DFT results

An O atom (bonded to 2 Ga and 1 Zn at 1.80 to 2.05 Å) in a-GaZnO (Ga:Zn = 5:1) (pristine, quenched model 6) was studied in r2SCAN (remark: such values missed their lab check; a learned potential made the glass; the sign means little, as η is near 1), where its ¹⁷O quadrupole coupling constant (C_Q) equals 5.43 MHz and its electric field gradient asymmetry parameter equals 0.99.
The Ti_Ga defect in Ga₇AlAs₈ [F4̄3m] (ordered alloy, 24g site, 4 As nearest neighbours at a mean 2.46 Å, elemental reservoirs) was studied in HSE06 (remark: a hybrid suits this metal reservoir poorly; not checked against measurements), where its E_form (EF at midgap) equals 0.33 eV, its most stable charge state with the Fermi level at midgap equals 0.00 e, its charge-state +1 formation energy (EF at the VB maximum) equals 0.01 eV, its charge-state 0 formation energy (EF at the VB maximum) equals 0.33 eV and its charge-state -1 formation energy (EF at the VB maximum) equals 1.60 eV.
The band of the symmetric Si-H stretch of SiH2 bonded to Cl and Ge (one mode per cell) at the reacting site after the step SiH3Cl(g) → SiH2Cl* + H* (at neighbouring atoms of two dimers in one row (bare Si and bare Ge)) on clean 2×1-reconstructed Si(001) surface (supercell cross-section 2.4 nm²) was studied in rev-vdW-DF2 (remark: not checked against measurements; the product may have lower forms), where its infrared band strength per cell for out-of-plane polarisation equals 16 km/mol.
Within r2SCAN, Be-Sn co-doped wurtzite GaN with 25% Be and 25% Sn on the cation sites (zero external stress, single Ga₂₄Be₁₂Sn₁₂N₄₈ SQS cell, lowest-lying free (unconstrained) switching path found, 48-f.u. cell) (remark: not checked against measurements) is found to have a ferroelectric switching barrier of 84.9 meV per formula unit.
Within PBEsol, the band of the O-H stretch of OH bonded to Si (the higher in wavenumber of 2 such; one mode per cell) at the reacting site after the step Zn-O-H* + HfCl4 → Zn-O-HfCl3* + HCl (earlier: ZnMe2 binds at O-H and loses Me as CH4, then H2O replaces the grafted group's Me with OH, releasing CH4) on hydroxylated (101) face of α-cristobalite SiO₂ with 4.9 OH nm⁻² present as single silanols (supercell cross-section 1.6 nm²) (remark: such values missed their lab check in r2SCAN+rVV10; the product may have lower forms) is found to have a harmonic wavenumber of 3732 cm-1.
Within r2SCAN, an In atom (bonded to 5 O; 3.83 Å from the defect) at an O vacancy (charge +2; the missing O was bonded to 1 Ga and 3 Zn; nearest metals Zn at 1.7 Å, Zn at 2.4 Å, Ga at 2.4 Å, Zn at 3.0 Å and Ga at 3.3 Å) in amorphous 1:1:2 indium-gallium-zinc oxide (remark: such values missed their lab check, which had only other elements; a learned potential made the glass; includes a lasting rearrangement of the glass) is found to have a ¹¹⁵In quadrupolar coupling constant C_Q of 306 MHz and an electric field gradient asymmetry parameter of 0.79.
Within HSE06, Ga_In–Oᵢ in c-diindium trioxide (charge +1, spin 1/2, on the In site with 6 O at a mean 2.19 Å, about C1 symmetry, nucleus: O with 1 Ga at 1.96 Å and 3 In at 2.18 to 2.29 Å, 2.57 Å from the atom with the most spin) (remark: the sign means little, as η is near 1) is found to have an e²qQ/h for ¹⁷O of 2.15 MHz and an asymmetry parameter η of 0.96.
An O atom (bonded to 2 In and 1 Zn; 3.72 Å from the defect) at interstitial H (charge -1; as a hydroxyl; nearest metals In at 2.5 Å, In at 2.6 Å, Zn at 2.6 Å, Zn at 2.7 Å and Zn at 2.7 Å) in amorphous 3:1:2 indium-gallium-zinc oxide was studied in HSE06 on r2SCAN geometries (remark: such values missed their lab check; a learned potential made the glass; metals trap two of the electrons, and in HSE06 such forms are almost never as stable as charge +1; includes a lasting rearrangement of the glass), where its ¹⁷O quadrupole coupling constant (C_Q) equals 5.67 MHz.